{"compound": "tetragonal ZrZn2Ga intermetallic", "space_group": "P4/mmm", "system": "(001) surface", "method": "DFT (r2SCAN)", "remark": "on the ZrGa side of (001), O next to Zr, H to Ga and Zr", "kinetic barrier to dissociation of surface-bound H2O with the r2SCAN meta-GGA [eV]": 0.68, "final-state energy for H2O dissociation onto adjacent sites (r2SCAN) [eV]": -1.56, "transition-state (TS) energy for H2O splitting at the r2SCAN level [eV]": -0.225}
{"compound": "triclinic manganese palladium silicide (MnPd72Si23)", "space_group": "P1", "method": "DFT (r2SCAN)", "remark": "the magnetic order is undecided", "net magnetization [μB per atom]": 0.05}
{"compound": "monoclinic Fe2Co5Ni5 intermetallic", "space_group": "C2/m", "method": "DFT (r2SCAN)", "remark": "59% if the elements aren't told apart", "largest {hkl} Wulff area fraction [%]": 30}
{"compound": "monoclinic MgNiGe2O6", "space_group": "C2/c", "method": "r2SCAN+U", "calculated direct gap E_g^dir [eV]": 3.03}
{"compound": "tetragonal SnBrF", "space_group": "P4/nmm", "system": "atoms: as cut", "method": "DD-RSH-CAM", "calculated electronic band gap from the dielectric-dependent range-separated hybrid DD-RSH-CAM [eV]": 3.24}
{"compound": "monoclinic scandium niobium chromium carbide (Sc2NbCrC3)", "space_group": "C2/m", "system": "(10-1) surface", "method": "DFT (r2SCAN)", "surface energy per unit area [J/m^2]": 2.19}
{"compound": "monoclinic Cu2MgSiSeS3", "space_group": "Cm", "method": "hybrid DFT (HSE06)", "calculated direct gap E_g^dir [eV]": 2.69}
{"compound": "V3Si2O8", "space_group": "P21/c", "method": "r2SCAN+rVV10", "calculated density [g/cm3]": 3.99, "E_hull (compound itself excluded from the hull) [meV atom⁻¹]": 51, "cohesive energy per atom [eV per atom]": 6.40}
{"compound": "cubic IrCuGa2 intermetallic", "space_group": "Fm-3m", "method": "DFT (r2SCAN)", "net magnetization [μB per atom]": 0.00}
{"compound": "rhombohedral neodymium formate (Nd(HCO2)3)", "space_group": "R3m", "system": "(11-20) surface", "method": "r2SCAN+rVV10", "remark": "4f levels left out", "electron affinity χ from a semilocal functional [eV]": 2.27, "semilocal ionisation potential IP = E_vac − E_V [eV]": 6.94}
{"compound": "Ac5Te7", "space_group": "C2/m", "method": "r2SCAN+rVV10", "calculated density [g/cm3]": 7.00, "E_hull (compound itself excluded from the hull) [meV atom⁻¹]": 47, "cohesive energy per atom [eV per atom]": 4.91, "density of states at the Fermi level [per eV per atom]": 0.16}
{"compound": "Cs2SiAs2", "space_group": "Ibam", "method": "r2SCAN+rVV10, for its lowest face", "specific surface energy [J/m^2]": 0.20, "ionization potential of the surface [eV]": 2.13}
{"compound": "hexagonal indium zirconium nitride (InZr3N2)", "space_group": "P-6m2", "method": "DFT (r2SCAN)", "incompressibility [GPa]": 167}
{"compound": "Ba3InAs3", "space_group": "Cmce", "method": "r2SCAN+rVV10", "elastic shear modulus [GPa]": 18, "modulus of elasticity [GPa]": 46}
{"compound": "hexagonal Hf36SnSi17C18", "space_group": "P-6m2", "method": "DFT (PBEsol)", "E_form [eV per atom]": -0.85}
{"compound": "orthorhombic BaSiN2", "space_group": "Cmce", "method": "DFT (r2SCAN)", "calculated density [g/cm3]": 5.27, "E_hull (compound itself excluded from the hull) [meV atom⁻¹]": -133, "cohesive energy per atom [eV per atom]": 5.44}